Y4AsP2Se (space group P2/m) | PBEsol | incompressibility: 89 GPa